Simulation summary

* β-Si3N4(10-10) after N → 3 Br substitution at 3.0 sites/nm² on the clean surface, 1.32 nm² slab cell: r²SCAN+rVV10 (remark: a rebuilt layer, which a real surface needn't reach; from a provisional projection; this coverage is unstable against its neighbours, or a lower structure was missed) mean ICOHP in the unmodified structure for the back bonds to N that remain intact when surface Si binds 1 added Br and is lifted -9.23 eV, post-modification average ICOHP of the intact back-bonds to N from a raised surface Si coordinated to 1 added Br -7.46 eV
* IrO2 in P4_2/mnm, tetragonal, C_i center, secondary low-energy C kick-out site at O, 1-fold O coordination, off-site O relaxation, 0.46 Å from nearest ideal O site: r2SCAN meta-GGA energy quantum of the softest of the three localised carbon vibrations with the host held fixed 50 meV, second-lowest of the three local vibrational mode energies of C (host atoms fixed) 87 meV, highest C vibrational frequency ħω in the rigid-lattice approximation 154 meV
* bare (0001)-oriented Ru, band of the antisymmetric deformation of CH3 bonded to three Ru (4 modes per cell) at the reacting site before the step AlMe2* → AlMe* + Me* (earlier: AlMe3 monomer dissociates at its bond to Me), 1.0 nm² per periodic cell: r²SCAN+rVV10 (remark: such values missed their lab check in r2SCAN+rVV10; one Me had left the Al atom beforehand, which the equation doesn't show; other bonds also changed, which the equation doesn't show) ω_harm (lowest mode of the band) 1306 cm^-1, max. harmonic freq. in the band 1326 cm^-1
* In2O3 with an amorphous structure, In atom (bonded to 5 O; 3.06 Å from the defect) at an O vacancy with one H 2.6 Å away (charge -1; as H on metal; the missing O was bonded to 4 In; the metals nearest to the vacant site are In at 1.8 Å, In at 2.1 Å, In at 2.3 Å, In at 3.0 Å and In at 3.9 Å): r2SCAN meta-GGA (remark: such values missed their lab check, which had only other elements; a learned potential made the glass; it may ionize in a larger cell; metals trap two of the electrons, and in HSE06 such forms are almost never as stable as charge +1; the sign means little, as η is near 1) ¹¹⁵In quadrupole coupling C_Q (eQV_zz/h) -171 MHz, EFG asymmetry parameter η 0.93
* amorphous ternary oxide containing indium and gallium in a mole ratio of 1 to 2, O atom (bonded to 1 In and 3 Ga; 3.75 Å from the defect) at an O vacancy holding two H (charge +2; as one H on metal and a hydroxyl; the missing O was bonded to 1 In and 2 Ga; nearest metals Ga at 1.9 Å, In at 2.2 Å, Ga at 2.5 Å, Ga at 2.8 Å and Ga at 3.6 Å): LAK on r²SCAN geometries (remark: such values missed their lab check; a learned potential made the glass) nuclear quadrupole coupling constant C_Q of ¹⁷O 1.42 MHz
* amorphous-phase MgAl2O4, one Kr atom, at one cell's bottleneck, in a ring of 4 Al, 1 Mg and 5 O atoms, centred 1.98 Å from the nearest atom of the undisturbed glass, closest contact Kr to O 2.49 Å: r²SCAN+rVV10 (remark: a learned potential made the glass; bonds of the glass change; a lower path may be missing) hop length d over the migration barrier 3.0 Å, maximum net displacement of a glass atom in the jump over the barrier 1.2 Å, single-jump Ea from the less stable side (coarser settings) 1.06 eV, single-jump Ea from the more stable side (coarser settings) 2.09 eV
* amorphous In-Ga-Zn-O (In:Ga:Zn = 5:1:6), O atom (neighbours Zn at 1.98 Å (which has 5 O), Zn at 2.03 Å (4 O), In at 2.18 Å (6 O), In at 2.25 Å (6 O)), defect-free quenched configuration #7: r²SCAN ΔSCF (remark: not checked against measurements; a learned potential made the glass) ΔBE(O 1s) relative to the O mean in the defect-free film -0.05 eV
* V_OH defect (one H inside an O vacancy) in a-In-Ga-Mg-O with In:Ga:Mg = 1:1:1: HSE06 (relaxed in HSE06) (remark: a learned potential made the glass; not checked against measurements; the RPA puts such levels lower in energy; some of its traps are shallow in r2SCAN, and may ionise in a larger cell) SD of the (+1/-1) CTL over sites 0.29 eV, standard deviation of the (+1/-1) charge transition level over sites, after any downhill hop in each charge state 0.27 eV
* InGaZnO4 with an amorphous structure, H atom (neighbours Zn at 1.69 Å (which has 3 O), Zn at 1.77 Å (3 O); nearest O at 2.63 and 2.79 Å) at an O vacancy holding one H (charge 0; as H on metal; the missing O was bonded to 1 Ga and 3 Zn; nearest metals Zn at 1.7 Å, Zn at 1.9 Å, Ga at 2.1 Å, Zn at 2.2 Å and In at 3.4 Å): HSE06 on r²SCAN geometries (remark: not checked against measurements; a learned potential made the glass; it may ionize in a larger cell; this form is never the stable one in HSE06) isotropic hyperfine coupling a_iso(¹H) 228 MHz, principal value of A(¹H) with the smallest magnitude 224 MHz, principal value of A(¹H) with the second-largest magnitude 226 MHz, principal value of A(¹H) with the largest magnitude 233 MHz
* (01-12) surface of α-AlF3 at its hexacoordinate site, reaction Al* + 3 F* + 2 Htfac(g) → Al vacancy + AlF(tfac)2(g) + 2 HF(g) (tfac = trifluoroacetylacetonate) at a top Al atom (originally bonded to 6 F), 1.92 nm² slab cell: HSE06-D3(BJ)//r²SCAN+rVV10 (remark: r2SCAN+rVV10 missed its lab check on which materials etch) ΔE_rxn per atom removed (overall reaction) 4.24 eV
* amorphous ternary oxide containing indium and gallium in a mole ratio of 2 to 1, O atom (bonded to 3 In and 1 Ga; 3.99 Å from the defect) (the lower in coupling of 2 such) at interstitial H (charge -1; as H on metal; nearest metals Ga at 1.6 Å, In at 2.5 Å, In at 2.8 Å, In at 3.0 Å and Ga at 3.2 Å): HSE06 on r²SCAN geometries (remark: such values missed their lab check; a learned potential made the glass; usually not the lowest form at this charge) nuclear quadrupole coupling constant C_Q of ¹⁷O -3.08 MHz
* monoclinic ZrO2, Mg_Zr–C_O pair, charge state +1, total spin 1/2, O site with CN = 3 (avg. O–Zr 2.09 Å), point group ≈ C1: r²SCAN on HSE06 geometries (remark: this charge is never the stable one) spin population summed over all C atoms 0.53 electrons, spin population summed over all Mg atoms 0.08 electrons, spin population summed over all O atoms 0.25 electrons, spin population summed over all Zr atoms 0.14 electrons
* hydroxylated wurtzite ZnO(0001), with 5.6 bridging OH per nm², reaction O-H* + SnCl4 → O-SnCl3* + HCl (first ligand exchange), 1.08 nm² cell: HSE06-D3(BJ)//r²SCAN+rVV10 (remark: not checked against measurements; other bonds change too; the polar slab has an unscreened field) initial-state adsorption energy ΔE_ads (negative if energetically favourable) -3.15 eV, reaction energy with reactants and products at infinite separation -1.47 eV, energy of reaction with all products still adsorbed, relative to the isolated reactants -2.11 eV, ΔE for desorption of the volatile product 0.64 eV
* H2F3⁻-mediated Si–N bond breaking in the Si(NHSiH3)2(NH2)-NH2 cluster model of silicon nitride in water, with 3 extra explicit water molecules and 1 M etchant, via an associative route other than the lowest route identified: PBE0-D3(BJ)/SMD//B3LYP-D4 (remark: this method missed its lab check; ωB97M-V's Si-N barriers are far below those from measured etch rates) ΔG‡(25 °C, largest rise from reactants or any earlier minimum) 36.7 kJ mol⁻¹
* isolated Ir(ads) at step B (triangular microfacet) of Zr(0001): transition-state theory on PBEsol (remark: the same calculation in r2SCAN+rVV10 missed its lab check on barriers) rate constant k(25 °C) per path for hops along the step's lower edge 6.8e+10 s⁻¹
* AlCl2F adsorbed on Al-terminated D023-ZrAl3(110): RPBE//rev-vdW-DF2 (remark: the same calculation in rev-vdW-DF2 missed its lab check) Ead (negative = bound) -1.55 eV, formation energy relative to Al(s), HCl(g), HF(g) and H2(g) -4.65 eV
* alpha-GaN, Zn_Ga–In_Ga pair, charge 0, spin 1/2, about Cs symmetry, nucleus: N with 2 Ga at 1.91 Å, 1 Zn at 1.98 Å and 1 In at 2.12 Å, 3.16 Å from the atom with the most spin: PBEsol on HSE06 geometries ¹⁴N Fermi contact hyperfine constant 4.74 MHz, axial part b of the ¹⁴N hyperfine interaction (A∥ = a_iso + 2b) 5.22 MHz, ¹⁴N nuclear quadrupole coupling constant 0.71 MHz, N↑ − N↓ in the atom's Voronoi cell 0.107 electrons
* WN in Pm-3m, cubic, Be_W center, element-rich limits at μi = μi(pure element) or where a vacancy formation energy reaches zero, other compounds neglected: optB86b-vdW on r²SCAN geometries (remark: not checked against measurements) solution energy of Be under W-rich conditions, relative to bulk Be 1.96 eV, solution energy of Be under N-rich conditions, relative to bulk Be 0.87 eV
* HfSiO4 in I4_1/amd, tetragonal, V_O–Si_Hf pair, charge -1, spin 1/2, about C1 symmetry, nucleus: Si with 3 O at 1.74 to 1.76 Å, part of the defect and with the most spin: r²SCAN on HSE06 geometries (remark: the isotropic part lacks core polarization) isotropic ²⁹Si hyperfine parameter A_iso -2378 MHz, axial component b of the ²⁹Si hyperfine tensor (A∥ = a + 2b) -49.8 MHz
* Ge(111) with every top Ge atom bearing a single H, etch step (*Ge)3GeCl + H2O(g) → (*Ge)2GeCl(OH) + *GeH (H2O breaking the Ge-Ge back bond), 1.25 nm² slab cell: r²SCAN+rVV10 r(Ge-O) at the TS, bond formed 1.90 Å, r(Ge-H) at the TS, bond formed 1.70 Å, O-H separation at the saddle point (bond broken in the reaction) 1.27 Å, Ge···Ge separation in the transition state, a bond that is broken 3.32 Å, minimum possible magnitude of the TS imaginary frequency 871 cm^-1
* clean (110) facet of NiAl, ordered monolayer of the phosphonic acid C8H19O3P (R-PO(OH)2 → RPO3* + H2, R = octyl): rev-vdW-DF2 (remark: this kind of calculation missed its lab check; at one density or more, the molecules pull a cation off the surface, and may etch it) coverage Γ with the lowest energy per adsorbed molecule (3.46 or 4.33) 3.46 molecules/nm²
* the gas-phase oxidative addition TaHCp2 + Si2H6 → TaH(SiH3)2Cp2: PBE0-D3(BJ)//ωB97X-D3(BJ) (remark: the same calculation in ωB97M-V missed its lab check on transition metals' reaction enthalpies; strong spin-orbit coupling is left out) ΔHr(T = 298 K) -185.0 kJ mol⁻¹
* amorphous In-Ga-Zn-O (In:Ga:Zn = 2:3:1), O atom (bonded to 2 In and 1 Zn; 3.09 Å from the defect) at an O vacancy (charge 0; the missing O was bonded to 1 In and 2 Ga; nearest metals Ga at 1.7 Å, Ga at 1.8 Å, In at 2.6 Å, In at 3.2 Å and Zn at 3.5 Å): r2SCAN meta-GGA (remark: such values missed their lab check; a learned potential made the glass) nuclear quadrupole coupling constant C_Q of ¹⁷O 3.18 MHz, EFG asymmetry parameter η 0.51
* sinoite (Si2N2O), Fe_Si center, μ_tot(q = 0) = 4 μB, μ_tot(q = -1) = 5 μB: HISS (remark: such values missed their lab check) 0 K emission peak width (FWHM) for capture of a CBM electron by the 0 charge state 0.69 eV
* atomic O adsorbed on Rh(111) precovered with 1.9 (MeCp) per nm², 1.57 nm² cell: rev-vdW-DF2 q_Bader(ads) -0.79 e, change in work function due to adsorption 0.15 eV, ω_max of the adsorbate (harmonic) 479 cm^-1
* amorphous ternary oxide containing gallium and zinc in a mole ratio of 2 to 1, Ga atom (with a share of the trapped electrons; neighbours O at 1.87, 1.89 and 1.94 Å; nearest metal Ga at 2.43 Å; 1.31 Å from the defect) at an O vacancy (charge 0; the missing O was bonded to 3 Ga; nearest metals Ga at 1.3 Å, Ga at 1.8 Å, Ga at 2.9 Å, Zn at 3.4 Å and Ga at 3.5 Å): LAK on r²SCAN geometries (remark: such values missed their lab check; a learned potential made the glass; includes a lasting rearrangement of the glass; the sign means little, as η is near 1) C_Q (e²qQ/h) of ⁷¹Ga 20.5 MHz, EFG asymmetry parameter η 0.99
* 2H-AlN, Hf_Al center, charge -1, spin 1, about Cs symmetry, nucleus: Al with 4 N at 1.90 to 1.94 Å, 2.9 Å from the atom with the most spin, mean of 2 alike: PBEsol on HSE06 geometries (remark: the ground state is unsure; the isotropic part lacks core polarization) ²⁷Al isotropic hyperfine coupling constant 16.2 MHz, ²⁷Al anisotropic hyperfine constant b (A∥ = a + 2b) 4.42 MHz
* the aqueous cleavage of the Ta-N bond of TaO(OH)2-NHTaO(OH)2 (a cluster model of the oxidised surface of a nitride of Ta) by HO2⁻ (keeping its O-O bond), 3 further explicit waters, etchant at 1 mol/L, a path on which the metal first binds the new group: r²SCAN-D4/SMD//B3LYP-D4 (remark: this method missed its lab check; in ωB97M-V/SMD it lies below a neighboring minimum, so is no barrier from that side; includes the metal's uptake of water; the metal may hold too few waters; forms with a further bridge, which can be much lower, were left out) ΔG(separated reactants → H-transfer TS3) at 25 °C -197.6 kJ mol⁻¹
* N2_i molecule in a-In-Ga-Zn-O at an In:Ga:Zn atomic ratio of 2:2:1, averaged over void-adjacent sites: HSE06 (relaxed in HSE06) (remark: a learned potential made the glass; not checked against measurements; a lower hop is often missed; one hop doesn't show how mobile it is; the sites that gave a value needn't be typical) lowest Em (single N2 hop, q = 0) 1.24 eV
* Ta(110) whose terrace holds 0.8 Cl atoms per nm², etch step *Ta + *Cl → TaCl(g) (the Ta is an adatom, and takes Cl from the terrace), 1.23 nm² slab cell: r²SCAN+rVV10 r(Ta-Cl) at the TS, bond formed 2.55 Å, r‡(Ta-Cl), shorter of two cleaved bonds 3.26 Å, Ta-Cl distance at the transition state, a bond that the reaction breaks, longer of two 4.16 Å, minimum possible magnitude of the TS imaginary frequency 82 cm^-1
* gaseous SiH3(vinyl), name: vinylsilane: binary-encounter-Bethe (BEB) theory on G0W0 levels//ωB97X-D3(BJ) (remark: not checked against measurements) peak position of the electron-impact ionization cross section 66 eV
* cubic GaP, H_i–N_P pair, charge 0, spin 1/2, about C3v symmetry, nucleus: H with 1 N at 1.04 Å, part of the defect, 2.12 Å from the atom with the most spin: PBEsol on HSE06 geometries ¹H Fermi contact coupling -14.1 MHz, ¹H anisotropic hyperfine constant b (A∥ = a + 2b) 20.4 MHz, N↑ − N↓ in the atom's Voronoi cell 0.186 electrons